{"formula": "the bcc Ta(110) / fcc Cu(111) junction", "case": "listed from the bottom up, matched at 10:14 surface cells, strained by up to 1.6%, each crystal's close-packed rows turned from the last one's by 9°", "xc": "RPBE", "remark": "the same calculation in r2SCAN missed its lab check; an idealized interface", "work of adhesion between the lower Ta and the upper Cu [J/m2]": 2.79}
{"formula": "the reaction CH3C(CH)CH2* + O* → CH3C(CH)CH* + OH* on Mo(321)", "xc": "RPBE//rev-vdW-DF2", "energy barrier measured from the isolated adsorbed reactants [eV]": 1.31}
{"formula": "(110) surface of silicon covered by hydrogen atoms", "case": "band of the bend of SiH bonded to Ge and two Si (4 modes per cell) at the reacting site before the step H* + H* → H2(g) (at two bonded surface atoms (Si-H and Ge-H)), 1.3 nm² cell", "xc": "DFT (PBEsol)", "remark": "not checked against measurements", "I_IR per cell (E ⊥ surface) [km/mol]": 1.4}
{"formula": "ε-AuSn2", "case": "r2SCAN structure, axes a < b < c", "xc": "HSE06 + Boltzmann transport with a constant mean free path", "remark": "not checked against measurements", "three-axis average of the transverse orbital MR at a field-mean free path product of 100 T nm [%]": 7.0, "three-axis average of the transverse orbital MR at a field-mean free path product of 1000 T nm [%]": 130, "longitudinal orbital MR (three-axis average, field × mean free path = 100 T nm) [%]": 3.0, "longitudinal orbital MR (three-axis average, field × mean free path = 1000 T nm) [%]": 35}
{"formula": "SiClOH* → OH* + SiCl* on Si-terminated Mo5Si3(110)", "xc": "optB88-vdW//rev-vdW-DF2", "remark": "the same calculation in rev-vdW-DF2 missed its lab check", "activation barrier relative to the adsorbed reactant [eV]": 0.94}
{"formula": "monoclinic (P21/c) HfO2 with Y on 18.8% of the cation sites and compensating vacancies on 4.69% of the O sites", "case": "stress-free, one quasi-random Hf26Y6O61 cell", "xc": "DFT (r2SCAN)", "remark": "not checked against measurements; the polar phase is strongly distorted", "relative energy (polar Pca2_1 phase = 0) [meV per formula unit]": -17.3}
{"formula": "aqueous-phase Si–N bond cleavage by H2O in the silicon nitride model cluster Si(NH2)3-NHSi(NH2)3", "case": "3 further explicit waters, in pure water, associative path", "xc": "LC-ωPBE-D3(BJ)/SMD//B3LYP-D4", "remark": "this method missed its lab check", "ΔG of the reactant complex vs. separated reactants (25 °C) [kJ mol⁻¹]": 0.6, "relative Gibbs energy of TS1 (Si-O formation, 25 °C, separated reactants taken as zero) [kJ mol⁻¹]": 69.0, "G_rel of the 1st intermediate (adduct, T = 25 °C, referenced to separated reactants) [kJ mol⁻¹]": -12.0, "free energy at 25 °C of the second activated complex (2 hydrogen transfers) relative to the sum of the individual reactant free energies [kJ mol⁻¹]": 19.4, "relative free energy at 25 °C of the adduct formed as the second intermediate, with the sum of the isolated reactants set to zero [kJ mol⁻¹]": 2.6, "Gibbs energy ΔG of the Si–N bond-breaking transition state TS3 at 25 °C referenced to infinitely separated reactants [kJ mol⁻¹]": 24.4}
{"formula": "alpha-quartz SiO2", "sg": "P3221", "case": "As on Si's site next to P on Si's site, charge +1, spin 1/2, about C1 symmetry, nucleus: Si with 4 O at 1.60 to 1.64 Å, 3.19 Å from the atom with the most spin", "xc": "DD-PBE0 on HSE06 geometries", "remark": "this charge is never the stable one", "spin density integrated over the atom's Voronoi cell [electrons]": 0.006}
{"formula": "fluorinated α-Al2O3(0001), with 15.3 F per nm²", "case": "reaction Al(CH3)2* + F* + Al(CH3)3(g) → Al(CH3)3* + AlF(CH3)2(g) at a top Al atom (originally bonded to 3 O and 3 F), 1.37 nm² cell", "xc": "ωB97M-V//r2SCAN+rVV10", "remark": "not checked against measurements", "reaction energy for uptake of the ligand [eV]": 1.50}
{"formula": "pair of neutral Ba and Hf atoms in vacuum", "case": "lowest electronic state found, head-on collision, by centre-of-mass energy", "xc": "scalar-relativistic Hartree-Fock", "remark": "not checked against measurements; lacks spin-orbit coupling, which matters here", "distance of closest approach at 3 eV [Å]": 2.293, "distance of closest approach at 10 eV [Å]": 1.935, "distance of closest approach at 30 eV [Å]": 1.623, "distance of closest approach at 100 eV [Å]": 1.294, "distance of closest approach at 300 eV [Å]": 1.015}
{"formula": "the reaction SiClCH3* → CH3* + SiCl* on Ni/Si-terminated NiSi(111)", "xc": "r2SCAN+rVV10//rev-vdW-DF2", "remark": "the same calculation in rev-vdW-DF2 missed its lab check", "activation barrier relative to the adsorbed reactant [eV]": 0.96}
{"formula": "amorphous In-Zn mixed oxide with a molar In-to-Zn ratio of 1:3", "case": "O atom (bonded to 1 In and 2 Zn; 2.54 Å from the defect) at interstitial H (charge -1; as H on metal; nearest metals Zn at 1.8 Å, Zn at 1.9 Å, In at 2.1 Å, Zn at 2.9 Å and Zn at 3.0 Å)", "xc": "HSE06 on r2SCAN geometries", "remark": "such values missed their lab check; a learned potential made the glass; usually not the lowest form at this charge", "¹⁷O C_Q [MHz]": 5.40}
{"formula": "dissociation of GeCl3(OAc) into GeCl2(OAc) and Cl in the gas phase", "xc": "r2SCAN-D4//ωB97X-D3(BJ)", "remark": "not checked against measurements", "ΔE_diss(0 K) [eV]": 3.66}
{"formula": "the aqueous cleavage of the Si-N bond of Si(NH2)2F-N(SiH3)2 (a cluster model of silicon nitride) by H3PO4", "case": "3 further explicit waters, etchant at 1 mol/L, associative path", "xc": "PBE0-D3(BJ)/SMD//B3LYP-D4", "remark": "this method missed its lab check; probably overstates the barrier, as another protonated group would leave first; ωB97M-V's Si-N barriers are far below those from measured etch rates", "effective activation Gibbs energy at 25 °C (maximum rise above the lowest preceding minimum, reactants included) [kJ mol⁻¹]": 41.0, "log10(k_Eyring/s⁻¹) per bond at 25 °C with 1 mol/L etchant": 5.6}
{"formula": "gas-phase ion-pair formation e⁻ + BMeCl2 → BMeCl⁺ + Cl⁻ + e⁻", "xc": "r2SCAN-D4//ωB97X-D3(BJ)", "remark": "not checked against measurements", "E_th (thermochemical, 0 K) [eV]": 8.30}
{"formula": "gaseous SiCl3(NEtMe)⁺", "case": "doublet, cation of: trichloro(ethylmethylamino)silane", "xc": "ωB97X-D3(BJ)", "Hirshfeld charge of the silicon atom [e]": 0.42, "net charge on each Cl atom from Hirshfeld population analysis [e]": -0.01, "net charge on the NEtMe moiety from Hirshfeld population analysis [e]": 0.59, "Hirshfeld spin density on Si": 0.03, "Hirshfeld spin population per Cl atom": 0.03, "Hirshfeld fragment spin of the N-ethyl-N-methylamido moiety": 0.92}
{"formula": "surface decomposition of CH2C(CH)CH2* to CH2C(C)CH2* + H* on the Al termination of θ-CuAl2(001)", "xc": "rev-vdW-DF2", "remark": "this method missed its lab check; the surface itself rearranges", "activation barrier relative to the adsorbed reactant [eV]": 1.67}
{"formula": "amorphous Ta2O5 with 4.7 OH per nm²", "case": "reaction O-H* + Ru(EtCp)(NC4H4) → O-Ru(NC4H4)* + EtCpH (Ru(EtCp)(NC4H4) = (ethylcyclopentadienyl)(pyrrolyl)ruthenium), 1.27 nm² cell", "xc": "ωB97M-V//r2SCAN+rVV10", "remark": "r2SCAN+rVV10 missed its lab check on barriers; one patch of a glass that a learned potential made; the slab has a lower form", "surface reaction barrier starting from the adsorbed state [eV]": 2.51, "E_TS − E(separated reactants) [eV]": 0.42}
{"formula": "elementary step C2H5* + * → CH3CH* + H* on Mo3Si(110) with Si termination", "xc": "rev-vdW-DF2", "remark": "this method missed its lab check", "activation barrier relative to the adsorbed reactant [eV]": 0.85}
{"formula": "gaseous CuC5F3H9O5P in the saturated vapor over solid Cu4(C3H9O3P)4(O2CCF3)4 (C3H9O3P has SMILES COP(OC)OC)", "case": "molecular crystal, space group P-1, 2 formula units per primitive cell, an ordered model of a disordered crystal", "xc": "rev-vdW-DF2", "remark": "this method missed its lab check on differences between like compounds; melting and decomposition are ignored; this method overstates metal-organics' vapor pressures, on average over tenfold; a very soft mode may overstate the entropy and pressure; this functional's sublimation energies depend on the pseudopotentials", "mole fraction at the temperature giving a vapor pressure of 1 Torr": 1}
{"formula": "Sc-doped rocksalt GaN with 33.3% of the cation sites substituted", "case": "stress-free, one quasi-random Ga32Sc16N48 cell", "xc": "r2SCAN+rVV10", "volume per cation site [Å³]": 20.09}
{"formula": "wurtzite AlN with Sc on 16.7% of the cation sites", "case": "(0001) film at -3% biaxial strain, one quasi-random Al40Sc8N48 cell", "xc": "r2SCAN+rVV10", "remark": "not checked against measurements", "lattice constant a [Å]": 3.085, "lattice parameter c [Å]": 5.119}
{"formula": "bare Ru(0001)", "case": "reaction Hf(NMe2)4 → Hf(NMe2)3* + NMe2* (Hf(NMe2)4 = tetrakis(dimethylamido)hafnium) at a full inhibitor layer of methoxytrimethylsilane (bound by SiMe3(OMe) → SiC4H11O* + ½ H2; 2.5 per nm²), 1.57 nm² cell, gas at 10 Pa", "xc": "transition-state theory on rev-vdW-DF2//r2SCAN+rVV10", "remark": "not checked against measurements; from a constrained structure, not a true saddle; the inhibitors move aside, over an unknown barrier; with estimated vibrations", "log10 k_fwd (k_fwd in s⁻¹, adsorbed reactant) at 250 °C": -4.3}
{"formula": "amorphous InGaZnO4 (cooled at 3 K/ps)", "case": "Zn atom (neighbours O at 1.87, 1.98, 2.02 and 2.43 Å; H at 1.70 Å; nearest metal Zn at 2.80 Å; 1.7 Å from the defect) at an O vacancy holding one H (charge 0; as H on metal; the missing O was bonded to 2 In, 1 Ga and 1 Zn; nearest metals In at 1.6 Å, Ga at 2.3 Å, Zn at 2.3 Å, In at 2.4 Å and Ga at 3.4 Å)", "xc": "HSE06 on r2SCAN geometries", "remark": "not checked against measurements; a learned potential made the glass; it may ionize in a larger cell; the isotropic part lacks core polarization; this form is never the stable one in HSE06", "A_iso(⁶⁷Zn) [MHz]": 23.6, "principal ⁶⁷Zn HFCC (smallest in magnitude) [MHz]": 21.4, "⁶⁷Zn HFC tensor principal value of intermediate magnitude [MHz]": 22.0, "⁶⁷Zn hyperfine principal value (largest in magnitude) [MHz]": 27.4}
{"formula": "gas-phase reaction CH3I → CH3 + I", "xc": "a collision-limit estimate on PBE0-D3(BJ)", "remark": "not checked against measurements", "upper-bound log10 k(p→∞) at 200 °C, with k in s⁻¹": -9.1, "upper-bound log10 k(p→∞) at 300 °C, with k in s⁻¹": -4.6, "upper-bound log10 k(p→∞) at 400 °C, with k in s⁻¹": -1.5}
{"formula": "an isolated pair of neutral Lu and W atoms", "case": "lowest electronic state found, head-on collision, by centre-of-mass energy", "xc": "scalar-relativistic PBE0", "remark": "not checked against measurements", "distance of closest approach at 300 eV [Å]": 0.969, "distance of closest approach at 1000 eV [Å]": 0.749, "distance of closest approach at 3000 eV [Å]": 0.572}
{"formula": "reaction Ti(N(CH3)2)Cp(NH)* → Ti(HN(CH3)2)CpN* on N/Ti-terminated TiN(100)", "xc": "r2SCAN+rVV10//rev-vdW-DF2", "remark": "the same calculation in rev-vdW-DF2 missed its lab check; further bonds break past the saddle", "activation barrier relative to the adsorbed reactant [eV]": 2.44}
{"formula": "hydrogen transfer from adsorbed SiHBr to the Si-terminated (10-11) surface of hexagonal MoSi2 to form adsorbed SiBr", "xc": "r2SCAN+rVV10//rev-vdW-DF2", "remark": "the same calculation in rev-vdW-DF2 missed its lab check", "activation barrier relative to the adsorbed reactant [eV]": 0.05}
{"formula": "pair of neutral Kr and Ag atoms in vacuum", "case": "lowest electronic state found, head-on collision, by centre-of-mass energy", "xc": "scalar-relativistic PBE0", "remark": "not checked against measurements", "distance of closest approach at 1000 eV [Å]": 0.664, "distance of closest approach at 3000 eV [Å]": 0.4706}
{"formula": "near-interface Si dangling bond backed by three N, Si3N4 on the polar faces of GaN", "case": "1.0 Å into the amorphous Si3N4 from interface 2, the N face, (000-1), of GaN against Si3N4, total charge +1, reaction: Si-H + H on an anion → bare Si + H2", "xc": "r2SCAN + transition-state theory with a kT/h prefactor", "remark": "one path at one site in one model; the bonds that change differ from those named; not checked against measurements", "log10(k_f/s⁻¹) with zero-point energy correction at 125 °C": -9.0, "log10(k_f/s⁻¹) with zero-point energy correction at 400 °C": 0.2, "log10 of the backward rate constant in s⁻¹, including ZPE correction, at 125 °C": 7.8, "log10 of the backward rate constant in s⁻¹, including ZPE correction, at 400 °C": 10.1}
{"formula": "amorphous indium gallium zinc oxide with an atomic ratio of In:Ga:Zn = 5:1:6", "case": "Zn atom (bonded to 4 O; 3.56 Å from the defect) at an O vacancy holding one H (charge +1; as H on metal; the missing O was bonded to 1 In, 1 Ga and 2 Zn; nearest metals Zn at 1.9 Å, In at 2.0 Å, Ga at 2.9 Å, Zn at 3.5 Å and Zn at 3.6 Å)", "xc": "DFT (r2SCAN)", "remark": "such values missed their lab check; a learned potential made the glass; includes a lasting rearrangement of the glass", "nuclear quadrupole coupling constant C_Q of ⁶⁷Zn [MHz]": 33.9, "asymmetry parameter η of the electric field gradient tensor": 0.22}
{"formula": "methyl-terminated OSG (SiCOH) with Me/Si = 1.0 (Si22C22O33H66 cell)", "case": "reaction Si-CH3 + H2O → Si-OH + CH4 of one molecule with one Si-CH3 bond, at one 1.85 Å bond picked for a low transition state, with the attacked Si bonded to 2 O and 2 C, and the leaving C to 3 H and 1 Si at angles of 111°, 111° and 113° to the bond", "xc": "r2SCAN on r2SCAN+rVV10 geometries", "remark": "the same calculation in r2SCAN+rVV10 missed its lab check on reaction energies; the glass is a bond-switching model", "overall reaction energy from the separated molecule and glass to the reacted glass and gaseous by-product (negative if exothermic) [eV]": -1.27}